DFT results

Formula & Symmetry & System & experiment & Theory & Remark & CBM depth below vacuum [eV] \\
\hline
In$_3$GaP$_4$ & I$\bar{4}$2m & (100) surface, 5.8 Å thick & - & r2SCAN & - & 4.21 \\
Cs$_2$TlRuF$_6$ & Fm$\bar{3}$m & (110) surface, 6.5 Å thick & - & r²SCAN+D3(BJ)-ATM & - & 2.95 \\
Ba$_2$CuGe$_2$O$_7$ & P$\bar{4}$2$_1$m & (100) surface, 12.7 Å thick & - & SOGGA & - & 3.94 \\
wolframite-type InVO$_4$ & - & (001) surface, 4.9 Å thick & - & HSE06 & - & 4.84 \\
Cs$_4$TeHI & I4mm & (100) surface, 5.6 Å thick & - & PBEsol & - & 0.91 \\
LaNiO$_6$I & P312 & (11$\bar{2}$0) surface, 10.4 Å thick & - & r2SCAN & - & 5.56 \\
BaAg$_2$Bi$_2$ & P4/nmm & (100) surface, 4.9 Å thick & - & r²SCAN+SOC & - & 3.33 \\
GaP & P4$_2$/mnm & (001) surface, 3.8 Å thick & GaP (cubic, F-43m): electron affinity 4 eV & SCAN+rVV10 & - & 3.74 \\
Mo2 S1 Se1 Te2 & C2/m, monoclinic & isolated sheet, 2L & - & r²SCAN+D3(BJ) & - & 3.52 \\
Cs2TiF4Cl2 & C2/m & (010) surface, 6.9 Å film & - & PBEsol & - & 3.48 \\
Ga$_2$SnTe & I$\bar{4}$2d & (110) surface, 8.7 Å thick & - & r2SCAN & - & 3.98 \\
chalcopyrite CuBSe2 & I-42d & (110) surface, 7.4 Å film & - & PBEsol & - & 4.05 \\
Na$_2$Tl$_3$Br$_5$ & C2/m & (110) surface, 8.4 Å thick & - & HSE06 & - & 2.25 \\
Ga2NP & Cm & (010) surface, 8.8 Å film & - & PBEsol & - & 4.39 \\
Cd$_2$Zn$_3$S$_4$Se & I$\bar{4}$m2 & (100) surface, 5.9 Å thick & - & PBEsol & - & 3.91 \\
Ba$_2$Ti$_3$Se$_8$ & C2/m & (110) surface, 6.6 Å thick & - & HSE06 & - & 3.63 \\
MgSnN2 & I-42d & (110) surface, 5.1 Å film & - & PBEsol & - & 4.41 \\
Al$_2$B$_4$N$_5$P & R3 & isolated sheet, 2 layers thick & - & TASK & doubtful & 3.65 \\
GeO2 & C2/m & (001) surface, 19.6 Å film & - & SOGGA & - & 5.59 \\
ZnBi2F12 & - & sheet & - & LDA & - & 7.96 \\
HfTiS$_4$ & C2/m & isolated sheet, 2 layers thick & - & rVV10 & doubtful: the cells may differ in a second way, such as a distortion that only some of them made, so their differences needn't come from the stated change & 5.82 \\
Sr$_2$HfTe$_4$ & Pbam & (010) surface, 13.1 Å thick & - & r2SCAN & - & 3.61 \\
MgB$_4$ & Pnma & (001) surface, 7.4 Å thick & - & HSE12s & - & 3.52 \\
double perovskite Sr$_2$FeReO$_6$ & I4/m & (100) surface, 8.3 Å thick & - & r2SCAN & doubtful & 3.89 \\